Simulation summary

Calculations on a free-standing (001) film of 10 cation layers cut from rutile (P42/mnm) TiO2 (2×2 cell, with 2 × (3 O replaced by 2 N) on each face per 84 Å² cell) with r2SCAN on r2SCAN+rVV10 geometries (remark: not checked against measurements; these methods wrongly put other TiO2 phases below rutile) yield an excess energy over bulk rutile (P42/mnm) and free NH3 and H2O at 0 K of 861.2 meV per cation.